| compound | symmetry | case | theory | remark | result |
|---|---|---|---|---|---|
| Si-substituted Pbca HfO2 (antipolar orthorhombic), Si/(all cations) = 6.25% | - | +1% biaxial strain relative to the polar phase's (001) plane, lowest-energy orientation for this phase, one Hf30Si2O64 SQS cell | r²SCAN+rVV10 | not checked against measurements; the polar phase is strongly distorted | ΔE relative to the polar Pca2_1 film 31.1 meV per formula unit |
| CH3O adsorbed on Ir(211) | - | - | optB88-vdW//rev-vdW-DF2 | the same calculation in rev-vdW-DF2 missed its lab check | ΔE_form with CH4, H2O and H2 gases as the energy reference 0.18 eV |
| coherent epitaxial Ru film on Au(110) | - | - | r²SCAN+rVV10 | this method missed its lab check on wetting; two layers have merged into one denser, buckled layer | energy change per atom on transferring metal from its unstrained bulk to monolayer 3 0.27 eV |
| amorphous SiO2 with a surface OH concentration of 4.1 × 10¹⁴ cm⁻² | - | etch step (*O)SiF3 + PF5(g) → *OPF4 + SiF4(g) (PF5 breaking the last Si-O back bond; once the site has reacted with 2 HF), Si site with initial Si-F bond lengths of 1.56, 1.57 and 1.57 Å and Si-O of 1.60 Å, cleavage of the 1.60 Å bond, 1.45 nm² surface cell | r²SCAN+rVV10 | one patch of a glass that a learned potential made; one site of one small amorphous model; the surface is metastable, as it has a lower form; charges from the smooth valence density | Bader effective charge of the reacting Si atom at the reaction's saddle point 3.30 e; Bader effective charge of the reacting O atom at the reaction's saddle point -1.57 e; Bader effective charge of the reacting P atom at the reaction's saddle point 3.84 e; Bader effective charge of the reacting F atom at the reaction's saddle point -0.81 e |
| a-In-Zn-O (cation ratio In:Zn = 1:2) | - | H atom (neighbours Zn at 1.76 Å (which has 4 O), Zn at 1.78 Å (3 O); nearest O at 2.35 and 2.64 Å) with the most spin in its sphere at interstitial H (charge 0; as H on metal; nearest metals Zn at 1.8 Å, Zn at 1.8 Å, In at 3.0 Å, In at 3.1 Å and Zn at 3.2 Å) | r2SCAN | a learned potential made the glass; the structure isn't a minimum in HSE06; this form is never the stable one in HSE06 | atomic s spin population ρs in the PAW sphere 0.172 electrons |
| w-Al0.75Sc0.25N with 8.33% P on the anion sublattice | - | cell and ions relaxed to zero stress, single Al36Sc12P4N44 SQS cell | r2SCAN | - | static dielectric tensor component ε11 = ε22 at constant strain (3 ∥ c) 10.08; εzz (static, z ∥ c) at constant strain 14.11 |
| bixbyite indium oxide | - | platinum-on-indium substitution (Pt(In)), 1 × 10²⁰ cm⁻³ defects in the +1 charge state on S6 indium sites, excluding phonon scattering by free carriers | PBEsol (partly with r²SCAN force constants) + T-matrix and Boltzmann transport | the same calculation in r2SCAN missed its lab check on dopants that give free carriers; the defect's scattering is probably a little low | κph at T = 200 K 19.8 W/m-K; κph at T = 400 K 8.80 W/m-K; κph at T = 600 K 5.91 W/m-K |
| the gas-phase reaction ZrBr4 + HF → ZrFBr3 + HBr | - | - | CCSD(T)//PBE0-D3(BJ) | not checked against measurements; the barrier from the reactants' complex may be much higher | one-step activation enthalpy at 298 K relative to the separated reactants 11.1 kJ/mol |
| molecular O2 interstitial defect in low-density a-InGaZnO4 (5.53 g/cc) | - | cavity-adjacent position occupied in the 0 charge state by spin-triplet O2, both O atoms uncoordinated by metal, εF at the CBM, chemical potential taken from O2 gas | HSE06 (relaxed in HSE06) | a learned potential made the glass; not checked against measurements, and a related check on crystals missed; without dispersion; one site in one model; the glass itself moved as HSE06 relaxed it | defect formation energy E^f[X^q] for q = 0 0.24 eV; defect formation energy E^f[X^q] for q = -1 0.02 eV; defect formation energy E^f[X^q] for q = -2 0.18 eV |
| 3-hexyne adsorbed on Si(100)-(2×1), with one Cl on each dimer atom | - | not dissociated, surface concentration 0.85E14 cm-2 | r²SCAN+rVV10 | at best metastable, as a reacted form is lower in r2SCAN+rVV10 | shortest nonbonded distance from H of the adsorbed species to Cl of the substrate surface 2.90 Å |
| hydroxyl-covered (0001) plane of α-phase Al2O3 with 15.3 × 10¹⁴ bridging OH groups per cm² | - | ordered monolayer of the aminosilane C10H17NSi (O-H* + R-SiMe2(NMe2) → O-SiMe2R* + HNMe2, R = phenyl), 3.41 × 10¹⁴ molecules/cm², 2 per cell | rev-vdW-DF2 | this kind of calculation missed its lab check; such tilts were far too large; includes a rearrangement of the surface | average inclination of the tails to the substrate normal 27 degrees |
| Pd2Nb | Immm | structure optimized with r2SCAN, axes chosen so that c > b > a | r²SCAN + Boltzmann transport with a constant relaxation time | this method missed its lab check on Hall coefficients for a constant mean free path; the mean Hall coefficient's sign depends on the scattering that is assumed; so anisotropic that a polycrystal's value can lie far from the mean | normal Hall coefficient at 295 K (low field along a, negative for n-type conduction) -0.005 ×10⁻¹⁰ m³/C; initial slope dρ_H/dB of the ordinary Hall resistivity for B ∥ b at 295 K (negative if electron-like) -1.32 ×10⁻¹⁰ m³/C; low-field ordinary Hall coefficient RH at 295 K for B ∥ c 0.432 ×10⁻¹⁰ m³/C; ordinary ⟨RH⟩ (295 K, B → 0, orientation average) -0.298 ×10⁻¹⁰ m³/C |